Simulation summary

Q: What does DFT (r2SCAN) give for the (100) surface of La2Rh3Al9 [Cmcm] (ending in LaRhAl2 over Al)?
A: The vertical relaxation of surface lanthanum (negative towards the centre of the slab) is 0.29 Å, the vertical relaxation of surface aluminum (negative towards the centre of the slab) is -0.06 Å and the vertical relaxation of surface rhodium (negative towards the centre of the slab) is -0.18 Å.

Task: estimate the DFT (r2SCAN) result for the (100) surface plane of Pt3Ge2 [Cmcm, no. 63] (outermost layer Pt3Ge2, subsurface Pt3Ge2).
Answer: vertical relaxation of surface platinum (negative towards the centre of the slab) -0.15 Å and vertical relaxation of surface germanium (negative towards the centre of the slab) -0.08 Å

Task: estimate the DFT (r2SCAN) result for the (131) surface plane of GdNiGe3 [Cmmm, no. 65] (outermost layer NiGe3, subsurface 2 Gd).
Answer: vertical relaxation of surface nickel (negative towards the centre of the slab) -0.40 Å

Task: estimate the DFT (r2SCAN) result for the (100) surface plane of MoSi [P4/nmm, no. 129] (outermost layer MoSi, subsurface MoSi).
Answer: vertical relaxation of surface molybdenum (negative towards the centre of the slab) -0.14 Å and vertical relaxation of surface silicon (negative towards the centre of the slab) -0.04 Å

Task: estimate the DFT (r2SCAN) result for the (123) surface plane of VIr2Al8 [Immm, no. 71] (outermost layer VIr2Al8, subsurface VIr2Al8).
Answer: vertical relaxation of surface vanadium (negative towards the centre of the slab) -0.17 Å

Q: What does DFT (r2SCAN) give for the (0001) surface plane of Co2Ni7 [P-31m, no. 162] (outermost layer 3 Ni, subsurface Co2Ni)?
A: The vertical relaxation of surface nickel (negative towards the centre of the slab) is -0.02 Å.

Q: What does DFT (r2SCAN) give for the (001) surface plane of FeB-type EuCu (outermost layer Eu, subsurface Cu)?
A: The vertical relaxation of surface europium (negative towards the centre of the slab) is 0.07 Å.

Q: What does DFT (r2SCAN) give for the (106) surface of BaMg2Sn2 [P4/nmm] (ending in Mg3Sn over MgSn3)?
A: The vertical relaxation of surface tin (negative towards the centre of the slab) is 0.39 Å.